Simulation summary

NdScO3 [Pnma] by Boltzmann equation in the hybrid HSE06 → share of the lattice thermal conductivity that is tunnelling between modes at 300 K by the Boltzmann equation in HSE06 8.26 %, ratio of the best direction's lattice thermal conductivity to the worst's at 300 K by the Boltzmann equation in HSE06 1.16, lattice thermal conductivity in its worst direction at 300 K by the Boltzmann equation in HSE06 4.75 W/(m K), mean width of the phonons, as a share of their frequency, at 300 K by the Boltzmann equation in HSE06 2.59 %, mean lattice thermal conductivity at 300 K by the Boltzmann equation in HSE06 5.01 W/(m K), mean lattice thermal conductivity in HSE06 at 300 K in grains of 20 nm 2.02 W/(m K)
As2CaO8Zr [I-4m2] by Boltzmann equation in the hybrid HSE06 → share of the lattice thermal conductivity that is tunnelling between modes at 300 K by the Boltzmann equation in HSE06 4.38 %, ratio of the best direction's lattice thermal conductivity to the worst's at 300 K by the Boltzmann equation in HSE06 1.49, lattice thermal conductivity in its worst direction at 300 K by the Boltzmann equation in HSE06 7.24 W/(m K), mean width of the phonons, as a share of their frequency, at 300 K by the Boltzmann equation in HSE06 1.57 %, mean lattice thermal conductivity in HSE06 at 300 K 8.4 W/(m K)
O9Sb4Zn [P2/c] by Boltzmann equation in the hybrid HSE06 → share of the lattice thermal conductivity that is tunnelling between modes at 300 K by the Boltzmann equation in HSE06 13.02 %, ratio of the lattice thermal conductivity in HSE06 at 300 K in the best direction to that in the worst 1.65, lattice thermal conductivity in HSE06 at 300 K in the worst direction 2.69 W/(m K), mean width of the phonons, as a share of their frequency, in HSE06 at 300 K 2.6 %, mean lattice thermal conductivity at 300 K by the Boltzmann equation in HSE06 3.44 W/(m K)
ZnInON [Pca21] by Boltzmann equation in the hybrid HSE06 → share of the lattice thermal conductivity that is tunnelling between modes at 300 K by the Boltzmann equation in HSE06 1.00 %, ratio of the best direction's lattice thermal conductivity to the worst's at 300 K by the Boltzmann equation in HSE06 1.20, lattice thermal conductivity in its worst direction at 300 K by the Boltzmann equation in HSE06 24.86 W/(m K), mean width of the phonons, as a share of their frequency, at 300 K by the Boltzmann equation in HSE06 0.89 %, mean lattice thermal conductivity in HSE06 at 300 K 27.2 W/(m K)
In2Mg3S6 [R3] by Boltzmann equation in the hybrid HSE06 → share of the lattice thermal conductivity that is tunnelling between modes at 300 K by the Boltzmann equation in HSE06 2.56 %, ratio of the best direction's lattice thermal conductivity to the worst's at 300 K by the Boltzmann equation in HSE06 1.17, lattice thermal conductivity in its worst direction at 300 K by the Boltzmann equation in HSE06 4.50 W/(m K), mean width of the phonons, as a share of their frequency, at 300 K by the Boltzmann equation in HSE06 1.36 %, mean lattice thermal conductivity in HSE06 at 300 K 4.75 W/(m K)
GeO8Ti3 [C222] by Boltzmann equation in the hybrid HSE06 → share of the lattice thermal conductivity that is tunnelling between modes at 300 K by the Boltzmann equation in HSE06 6.69 %, ratio of the lattice thermal conductivity in HSE06 at 300 K in the best direction to that in the worst 1.4, lattice thermal conductivity in HSE06 at 300 K in the worst direction 9.39 W/(m K), mean width of the phonons, as a share of their frequency, in HSE06 at 300 K 2.5 %, mean lattice thermal conductivity at 300 K by the Boltzmann equation in HSE06 11.89 W/(m K)
CDy2N2O2 [P-3m1] by Boltzmann equation in the hybrid HSE06 → share of the lattice thermal conductivity that is tunnelling between modes at 300 K by the Boltzmann equation in HSE06 2.31 %, ratio of the lattice thermal conductivity in HSE06 at 300 K in the best direction to that in the worst 1.53, lattice thermal conductivity in HSE06 at 300 K in the worst direction 6.39 W/(m K), mean width of the phonons, as a share of their frequency, in HSE06 at 300 K 1.9 %, mean lattice thermal conductivity at 300 K by the Boltzmann equation in HSE06 8.64 W/(m K)
spinel nickel orthogermanate by Boltzmann equation in the hybrid HSE06 → share of the lattice thermal conductivity that is tunnelling between modes at 300 K by the Boltzmann equation in HSE06 1.78 %, mean width of the phonons, as a share of their frequency, at 300 K by the Boltzmann equation in HSE06 1.07 %